First-principles data

Task: estimate the PBE result for rhombohedral InBNP (space group #160).
Answer: elastic constant C44 52.26 GPa, Poisson's ratio (Hill average) 0.254, longitudinal speed of sound in a polycrystal 6.660 km/s, transverse speed of sound in a polycrystal 3.825 km/s and elastic Debye temperature 522.9 K

Task: estimate the BLYP result for the (010) surface of β-TaNO (space group P21/c) (7.5 Å film).
Answer: electron affinity 2.11 eV

Q: What does r²SCAN give for a neutral Ga vacancy defect in tetragonal NaGaSe2 (space group #140) (relative to the pure elements, supercell of 32 atoms)?
A: The formation energy is 4.65 eV.

Task: estimate the PBE result for Ga substituting for Si in Ni3Si (space group Pm-3m) (1 in 8).
Answer: substitution energy 0.67 eV

Q: What does WC give for a Nb-on-Ti substitution in a sheet of ordered Zr0.5Ti0.5Se2 (with 25% niobium) (remark: doubtful: the average over energy may be far from the value at the Fermi level itself, and can even change the other way)?
A: The density of states within about 0.4 eV of the Fermi level is 0.289 states/eV per atom.

Q: What does PBE give for the (100) surface of η2-AlCu (space group C2/m) (6.0 Å film)?
A: The mean distance to the nearest neighbour is 2.437 Å, the distance between the film's outermost nuclei is 4.684 Å and the shortest distance between two atoms is 2.401 Å.

Task: estimate the r²SCAN+D3(BJ) result for a nanosheet of silicon monophosphide.
Answer: ionization energy 5.98 eV

Q: What does r²SCAN give for Ir2Rh3NiAl6 (space group Pmmm)?
A: The density of states within about 0.4 eV of the Fermi level is 0.351 states/eV per atom.